r2SCAN+rVV10 predicts that the (100) surface of BaTeSe2 (P-421m) (remark: about 1.3 eV less on a face of like energy) has a semilocal ionisation energy of 5.66 eV and a semilocal electron affinity of 4.32 eV.